Calculations on trigonal Sb3Ga3N5As (P3m1) (1 GPa) with r2SCAN+D3(BJ) yield a computed band gap of 0.00 eV. With DD-RSH-CAM, we obtain for Cs2AuBi (Cmcm) a computed band gap of 1.41 eV. With PBEsol+DMFT, we obtain for triclinic ZnCu2Al2Se6 (P1) a largest screened d-shell local moment in the paramagnetic phase of 0.032 μB, a max. d-shell μ_inst of 0.430 μB and a m*/m_band of 1.013. Calculations on antiperovskite Sr3SnO (Pm-3m) with DFT-PBEsol yield a Voigt–Reuss–Hill shear modulus of 38.91 GPa, a Young's modulus (Voigt–Reuss–Hill average) of 92.22 GPa, a C11 of 96.12 GPa, a C12 of 25.16 GPa, a C44 of 41.38 GPa and a polycrystalline Poisson's ratio ν (Hill average) of 0.185.